First-principles data

r2SCAN+rVV10 gives cubic AgRuSc2 [Fm-3m, No. 225] a shear modulus μ of 42 GPa and a tensile modulus of 114 GPa.

DFT (r2SCAN) gives orthorhombic NaNiZr [Cmcm, No. 63] a shear modulus μ of 18 GPa and a tensile modulus of 46 GPa.

DFT (r2SCAN) gives a (10-10)-oriented surface of hexagonal CdK6Te4 [P63mc, No. 186] an ionization potential of 3.3 eV.

r2SCAN+U predicts that monoclinic B16Co7O32Sn [C2, No. 5] has a magnetization M of 0.1 μB per atom.

r2SCAN+rVV10 gives orthorhombic CoInZr [Pmma, No. 51] a highest magnetic moment on any atom of 1.20 Bohr magnetons, a saturation magnetization of 0.00 T, a magnitude of the spin polarisation P at the Fermi energy of 0.00 % and a FM stabilisation energy against the most favourable competing order of -42 meV per magnetic atom.

RPBE gives tetragonal ordered AlSb0.5As0.5 [I-42d, No. 122] (remark: +0.59 eV on another face) an E_ad of H using RPBE of 0.85 eV.

DFT (r2SCAN) predicts that interstitial Si in HfTiN2 [R-3m] has an E_bind (single Si interstitial) of -7.64 eV, a change in cell volume induced by one extra silicon atom of 17.7 Å3 and a net spin moment change of the simulation cell after inserting one silicon atom of 0.00 Bohr magnetons.

r2SCAN+U gives Sr2FeWO6 [P21/c] an O vacancy formation energy E_vac at the surface of 4.95 eV.

DFT (r2SCAN) predicts that triclinic FeIn17Mo3O36 [P1, No. 1] (remark: the magnetic order is undecided) has a highest magnetic moment on any atom of 3.80 Bohr magnetons, a saturation magnetization of 0.08 T and a FM stabilisation energy against the most favourable competing order of 0.0 meV per magnetic atom.

hybrid DFT (HSE06) predicts that Be2SnSiAs4 [I-4] has a calculated VBM–CBM gap of 1.3 eV.

DFT (r2SCAN) predicts that ZrW24Mo7 [Fm-3m] has a magnetization M of 0.0 μB per atom.

DFT (r2SCAN) gives tetragonal Lu2O2Pb [I4/mmm, No. 139] a shear modulus μ of 33 GPa and a tensile modulus of 86 GPa.